Computed values

When AgCsF4Rb (No. 63) is calculated with r2SCAN meta-GGA, the electrons per atom (filled shells, Cs 5p) is 5.9, the band centre from the Fermi level (filled shells, Cs 5p) is -6.97 eV, the electrons per atom (filled shells, Rb 4p) is 6.0, the band centre from the Fermi level (filled shells, Rb 4p) is -9.68 eV, the electrons per atom (filled shells, Ag 4d) is 9.3 and the band centre from the Fermi level (filled shells, Ag 4d) is -3.02 eV.
We ran r2SCAN meta-GGA on Al2AuPdTi2 (No. 187) and found that its unscreened plasma energy of free electrons is 3.74 eV, its least unscreened plasma energy over polarisations is 3.10 eV, its lowest plasmon is 15.63 eV, its plasmonic quality −ε1/ε2 at 633 nm is 0.04, its sunlight absorbed by an opaque piece is 45 % and its daylight through a 10 nm film is 27 %.
We ran r2SCAN meta-GGA on ScSe3Y2 (No. 71) and found that its elastic constant (C11) is 134 GPa, its elastic constant (C12) is 24.6 GPa, its elastic constant (C13) is 94.6 GPa, its elastic constant (C22) is 206 GPa, its elastic constant (C23) is 24.2 GPa and its elastic constant (C33) is 136 GPa.
When CaIrLa2Y (No. 123) is calculated with r2SCAN meta-GGA, the wavelength (dip in reflectance) is 410 nm and the reflectance (dip in reflectance) is 41 %.
When LaRh2Si (No. 63) is calculated with r2SCAN meta-GGA, the permittivity at 633 nm (ε1) is 3.1 and the permittivity at 633 nm (ε2) is 20.
When Th2OsI2 (R-3m) is calculated with r2SCAN+rVV10, the absorption of a small sphere in water (400 to 700 nm) is 8.6 μm²/μm³ and the absorption of a small sphere in water (700 to 1350 nm) is 7.4 μm²/μm³.
When AlCa5In4 (No. 123) is calculated with r2SCAN meta-GGA, the states at the Fermi level is 0.43 per eV per atom.
We ran r2SCAN meta-GGA on Mg2HfZrRh4 (P4/mmm) and found that its plasma frequency is 3.20 eV, its rms Fermi velocity is 5.17 ×10⁵ m/s, its resistivity times mean free path is 27.1 ×10⁻¹⁶ Ω m², its lowest plasma frequency is 3.10 eV, its highest plasma frequency is 3.38 eV and its resistivity times mean free path along best axis is 24.6 ×10⁻¹⁶ Ω m².
We ran r2SCAN meta-GGA on Fe6GeMn (No. 187) and found that its absorption of a small sphere in water (400 to 700 nm) is 12 μm²/μm³ and its absorption of a small sphere in water (700 to 1350 nm) is 4.6 μm²/μm³.
When F8Mn2Zr (No. 12) is calculated with r2SCAN+U, the mean Bader charge (Mn) is 1.68 e, the mean Bader charge (Zr) is 2.90 e and the mean Bader charge (F) is -0.78 e.
We ran r2SCAN meta-GGA on Cs2F6Ir (No. 164) and found that its electron density of states mass is 21 m_e, its effective density of conduction states at 300 K is 2.4e+21 per cm³, its distance to the next conduction band of its spin is 2.63 eV, its hole mass is 48 m_e, its hole density of states mass is 25 m_e and its effective density of valence states at 300 K is 3.1e+21 per cm³.
We ran r2SCAN+SOC on Na3NbPb2S6 (No. 12) and found that its valence spin splitting is 0.00 meV, its valence spin splitting coefficient α is 0.00 eV Å, its conduction spin splitting is 0.00 meV and its conduction spin splitting coefficient α is 0.00 eV Å.
When NbRu6Sc5 (No. 71) is calculated with r2SCAN meta-GGA, the mean Bader charge (Sc) is 1.49 e, the mean Bader charge (Nb) is 1.13 e and the mean Bader charge (Ru) is -1.43 e.
When BiSbO4 (Cmcm) is calculated with r2SCAN meta-GGA, the distance to the next valence band is 0.01 eV.
When BaMgPt2Sn (No. 119) is calculated with HSE06 hybrid DFT, the computed band gap is 0.00 eV.
When KLiSn (No. 139) is calculated with r2SCAN meta-GGA, the mean Bader charge (K) is 0.73 e, the mean Bader charge (Li) is 0.85 e and the mean Bader charge (Sn) is -1.59 e.
When Au31Mn9 (No. 83) is calculated with r2SCAN meta-GGA (remark: metallic, and in good metals electrons carry most of the heat), the bulk over shear modulus is 4.12, the longitudinal sound speed is 3.41 km/s, the transverse sound speed is 1.46 km/s, the mean sound speed is 1.65 km/s, the Debye temperature is 191 K and the minimum lattice thermal conductivity is 0.53 W/(m K).
When Cu2FeOCl2 (Cmc21) is calculated with r2SCAN+U shifted to the HSE06 gap, the computed onset above band gap is 0.39 eV, the onset of direct absorption at 10 per μm is 3.98 eV, the direct absorption at 589 nm is 0.00 per μm and the efficiency of an ideal solar cell 0.5 μm thick by direct absorption is 5.5 %.
When As2Ni9Sb (No. 123) is calculated with r2SCAN meta-GGA, the electrons per atom (filled shells, As 4s) is 1.7, the band centre from the Fermi level (filled shells, As 4s) is -12.68 eV, the electrons per atom (filled shells, As 4p) is 3.7 and the band centre from the Fermi level (filled shells, As 4p) is -5.73 eV.
When Cu2ZnSnTeSe3 (Cm) is calculated with r2SCAN+rVV10, the elastic constant (C44) is 35.4 GPa, the elastic constant (C55) is 35.7 GPa, the elastic constant (C66) is 15.2 GPa, the elastic constant (C15) is 0.0 GPa, the elastic constant (C25) is -0.1 GPa and the elastic constant (C35) is 0.3 GPa.
When AlSbV6 (No. 38) is calculated with r2SCAN meta-GGA, the mean Bader charge (V) is 0.23 e, the mean Bader charge (Al) is -0.12 e and the mean Bader charge (Sb) is -1.29 e.
We ran r2SCAN meta-GGA on Nb2TaW2 (No. 63) and found that its resistivity times mean free path along worst axis is 8.89 ×10⁻¹⁶ Ω m².
When Te3Tl2Zr (No. 11) is calculated with r2SCAN+rVV10, the field gradient Vzz (Zr) is -1.99 ×10²¹ V/m², the field gradient's asymmetry (Zr) is 0.45, the quadrupole coupling size (Zr) is 8.48 MHz and the highest NQR line (Zr) is 2.45 MHz.
When O7Ti6 (No. 2) is calculated with r2SCAN+U, the states at the Fermi level is 0.21 per eV per atom.